First-principles data

Crystal, Space group, Functional, Result
AuPd₃Sr₂Zn₄, "P4̄m2, tetragonal", DFT (r2SCAN), first-neighbor distance r(Pd–Zn) 2.52 Å; first-neighbor distance r(Au–Zn) 2.59 Å; first-neighbor distance r(Sr–Pd) 3.36 Å
RbKNaBi, P63mc, r2SCAN+rVV10, first-neighbor distance r(Na–Bi) 3.31 Å; first-neighbor distance r(Rb–K) 3.75 Å
C14H15BrO, P21, r2SCAN+rVV10, first-neighbor distance r(C–H) 1.08 Å; first-neighbor distance r(C–O) 1.23 Å; shortest C–C bond length 1.34 Å; first-neighbor distance r(C–Br) 1.90 Å
As₄Hf₂NiPd₃Zr, "Pm, monoclinic", DFT (r2SCAN), first-neighbor distance r(Ni–As) 2.43 Å; first-neighbor distance r(Pd–As) 2.49 Å; first-neighbor distance r(Hf–As) 2.59 Å; first-neighbor distance r(Zr–As) 2.72 Å
P₄Ta₇, "C2/m, monoclinic", DFT (r2SCAN), first-neighbor distance r(Ta–P) 2.43 Å
ZrInBi, P4/nmm, r2SCAN+rVV10, first-neighbor distance r(Zr–Bi) 3.02 Å; shortest In–In bond length 3.21 Å
Bi₂Hf₃RhZr₃, "P6̄2m, hexagonal", DFT (r2SCAN), first-neighbor distance r(Hf–Rh) 2.65 Å; first-neighbor distance r(Zr–Bi) 3.04 Å
KNb₃O₈, "Pmmn, orthorhombic", DFT (r2SCAN), first-neighbor distance r(Nb–O) 1.75 Å; first-neighbor distance r(K–O) 2.66 Å
LaMn₄Si₂, "Cmmm, orthorhombic", DFT (r2SCAN), shortest Si–Si bond length 2.49 Å; first-neighbor distance r(Mn–Si) 2.56 Å; first-neighbor distance r(La–Si) 3.20 Å
AuHfRh, "I4mm, tetragonal", DFT (r2SCAN), first-neighbor distance r(Hf–Rh) 2.73 Å; first-neighbor distance r(Rh–Au) 2.85 Å
FeHfO₁₂S₃, "Cc, monoclinic", r2SCAN+U, first-neighbor distance r(S–O) 1.44 Å; first-neighbor distance r(Hf–O) 2.04 Å; first-neighbor distance r(Fe–O) 2.09 Å
HfCrMn, Pm, DFT (r2SCAN), shortest Cr–Cr bond length 2.47 Å; first-neighbor distance r(Cr–Mn) 2.47 Å; shortest Mn–Mn bond length 2.47 Å; first-neighbor distance r(Hf–Mn) 2.91 Å
La6Mg5Zn, Cmmm, DFT (r2SCAN), first-neighbor distance r(La–Zn) 3.30 Å; first-neighbor distance r(La–Mg) 3.36 Å
CsKMnI4, P21/m, r2SCAN+U+rVV10, first-neighbor distance r(Mn–I) 2.69 Å; first-neighbor distance r(K–I) 3.49 Å; first-neighbor distance r(Cs–I) 3.75 Å
Ce4Y11S22, C2/m, DFT (r2SCAN), first-neighbor distance r(Y–S) 2.66 Å; first-neighbor distance r(Ce–S) 2.91 Å
SeTe₃Y₄, "Cmmm, orthorhombic", r2SCAN+rVV10, first-neighbor distance r(Y–Se) 2.82 Å; first-neighbor distance r(Y–Te) 3.03 Å
CoNb₂S₂Se₄, "C2/m, monoclinic", r2SCAN+rVV10, first-neighbor distance r(Co–S) 2.19 Å; first-neighbor distance r(Co–Se) 2.33 Å; first-neighbor distance r(Nb–S) 2.47 Å; first-neighbor distance r(Nb–Se) 2.62 Å
GaHfNiRu, "F4̄3m, cubic", DFT (r2SCAN), first-neighbor distance r(Hf–Ni) 2.66 Å; first-neighbor distance r(Hf–Ru) 2.66 Å; first-neighbor distance r(Ni–Ga) 2.66 Å
CaCu₂F₈Sr, "I4̄, tetragonal", DFT (r2SCAN), first-neighbor distance r(Cu–F) 1.89 Å; first-neighbor distance r(Ca–F) 2.31 Å; first-neighbor distance r(Sr–F) 2.43 Å
ClCs₃F₆, "Immm, orthorhombic", DFT (r2SCAN), first-neighbor distance r(Cl–F) 1.81 Å; first-neighbor distance r(Cs–F) 2.83 Å
PbRa₃S₄, "Pmmm, orthorhombic", r2SCAN+rVV10, first-neighbor distance r(Pb–S) 3.11 Å; first-neighbor distance r(Ra–S) 3.17 Å
vacancy-ordered double perovskite Br₆Cs₂Hf, -, r2SCAN+rVV10, first-neighbor distance r(Hf–Br) 2.61 Å; first-neighbor distance r(Cs–Br) 3.81 Å
La₄OP₂Sb, "Cmcm, orthorhombic", r2SCAN+rVV10, first-neighbor distance r(La–O) 2.36 Å; first-neighbor distance r(La–P) 2.97 Å; first-neighbor distance r(La–Sb) 3.33 Å
AuErSn, "P6₃mc, hexagonal", DFT (r2SCAN), first-neighbor distance r(Au–Sn) 2.80 Å; first-neighbor distance r(Er–Au) 2.94 Å
In₄Mg₇Sr₃, "C2/m, monoclinic", DFT (r2SCAN), first-neighbor distance r(Mg–In) 2.93 Å; first-neighbor distance r(Sr–In) 3.44 Å
TlBiI4, C2/c, r2SCAN+rVV10, first-neighbor distance r(Bi–I) 3.02 Å; first-neighbor distance r(Tl–I) 3.39 Å
Mg3Pt4Si2, C2/m, DFT (r2SCAN), first-neighbor distance r(Pt–Si) 2.32 Å; first-neighbor distance r(Mg–Pt) 2.66 Å
C₆H₄F₂, "P2₁/c, monoclinic", r2SCAN+rVV10, first-neighbor distance r(C–H) 1.08 Å; first-neighbor distance r(C–F) 1.34 Å
Ag₂ScZn, "Fm3̄m, cubic", DFT (r2SCAN), first-neighbor distance r(Ag–Zn) 2.83 Å; first-neighbor distance r(Sc–Ag) 2.83 Å
Ca₃In₄Mg, "P4/mmm, tetragonal", DFT (r2SCAN), first-neighbor distance r(Mg–In) 3.10 Å; first-neighbor distance r(Ca–In) 3.27 Å
As₅BO₂₀Pb₆, "P4̄, tetragonal", DFT (r2SCAN), first-neighbor distance r(B–O) 1.47 Å; first-neighbor distance r(As–O) 1.66 Å; first-neighbor distance r(Pb–O) 2.41 Å
CdHgTe₂, "Pnma, orthorhombic", r2SCAN+rVV10, first-neighbor distance r(Cd–Te) 2.76 Å; first-neighbor distance r(Hg–Te) 2.76 Å